DFT results

Q: What does RPBE//rev-vdW-DF2 give for the reaction Ru(dmbd)(CO)3* + O* → Ru(CO)3* + CH3C(CH2)C(CH2)(CH3)O* on Ru(0001) precovered with 5.0 O per nm² (1.59 nm² cell, dmbd: 2,3-dimethylbutadiene) (remark: only an estimate, as no saddle converged; the clean surface's cell may differ in width; the clean surface's value is doubtful)?
A: The ΔEa,app (covered − clean), with gas-phase reference states is 2.03 eV.

Task: estimate the rev-vdW-DF2 result for fluorine-assisted activation H2* + F* → HF* + H* on Mo(110) precovered with 7.1 F per nm² (lateral cell area: 1.12 nm²) (remark: this method missed its lab check on clean surfaces' barriers; the layer rearranges into a higher form than its reference, and a lower one may exist; the clean surface's value is doubtful).
Answer: ΔEa,app (covered − clean), with gas-phase reference states 0.63 eV